Within r²SCANh, Sr2ZrTiO6 (I4/m) (at 6 GPa) is found to have a calculated band gap of 4.01 eV.

PtRbCsI6 (F-43m) was studied in DFT (PBE), where its bulk modulus equals 9 GPa.